Computed values

r²SCAN+rVV10 gives the reaction Si-C + H2 → Si-H + H-C of one molecule with one Si-C bond in Si42C10O64 model of amorphous silicon oxycarbide containing 9 at.% carbon and no hydrogen (at one 1.89 Å bond picked as typical, with the attacked Si bonded to 2 O and 2 C, and the leaving C to 4 Si at angles of 84°, 103° and 112° to the bond, in the product) (remark: the glass is a bond-switching model) a Bader charge on the attacked Si atom of 2.98 e, a Bader charge on the leaving C atom of -2.02 e, a q_Bader(attacking H of the molecule) of -0.67 e and an atoms-in-molecules (AIM) net charge of the transferred hydrogen of 0.06 e. r²SCAN ΔSCF on r²SCAN+rVV10 geometries gives fluorinated hexagonal La2O3(0001), with 15.0 F per nm² (remark: its lab check passed, but had no case like this; one of several forms of this termination; the surface is metastable, as it has a lower form; the substrate's O line converged slowly) an O 1s binding energy (interior line, about 6 Å deep, referenced to the vacuum level, calibrated to one measured line) of 534.39 eV. LC-ωPBE-D3(BJ)/SMD//B3LYP-D4 predicts that H3PO4-assisted hydrolysis of the Si–N bond in the silicon nitride cluster model Si(NH2)3-N(SiH3)2 in aqueous solution (microsolvated by 3 extra waters, 1 mol/L etchant, associative route) (remark: this method missed its lab check; the change with temperature is unreliable; probably overstates the barrier, as another protonated group would leave first; ωB97M-V's Si-N barriers are far below those from measured etch rates) has a log₁₀(k_TST/s⁻¹) per bond (80 °C, [etchant] = 1 M) of -1.6 and a log₁₀(k_TST/s⁻¹) per bond (160 °C, [etchant] = 1 M) of 1.2. hybrid DFT (HSE06) gives a selenium-for-arsenic substitution (Se_As) in cubic boron arsenide (space group F-43m) (charge state +1) a Se–B distance to the 4 nearest B neighbors of 2.10 Å and a Se–B stretching force constant for the 4 nearest B neighbors of 5.3 eV/Å². RPBE gives the Σ49 (9-14)[11-2] symmetric tilt grain boundary in bcc Ta (remark: not checked against measurements; may depend on the cell's size) a W_sep of 3.70 J/m^2. r²SCAN+SOC gives K3Au5Tl (space group Imma) (r2SCAN-optimized geometry with lattice parameters a < c < b) a product of bulk resistivity and electron mean free path for current along a, with constant mean free path of 31.3 ×10⁻¹⁶ Ω m², a ρλ along the b axis at constant λ of 57.2 ×10⁻¹⁶ Ω m², a ρλ along the c axis at constant λ of 49.8 ×10⁻¹⁶ Ω m² and a ρ_0λ from the directionally averaged conductivity in the constant-mean-free-path approximation of 43.1 ×10⁻¹⁶ Ω m². hybrid DFT (HSE06) gives Tc on Hf's site in baddeleyite-type HfO2 (net spin 2 μB at charge +1 and 3 μB at charge 0) (remark: the host also self-traps holes; such energies were too low in their lab check) a vertical emission energy for radiative hole capture at charge state 0 of 0.60 eV and a vertical excitation energy from the VBM to the defect level, initial charge state +1 of 3.50 eV. DFT (r2SCAN) predicts that interstitial hydrogen (H_i) in Mo3Al (space group Pm-3n) (alternative low-energy site, H coordinated by 4 Mo, 1.75 Å from the nearest ideal Mo position) (remark: rough, from a coarse k-mesh) has a trace of the relaxation volume tensor of 3.5 Å3.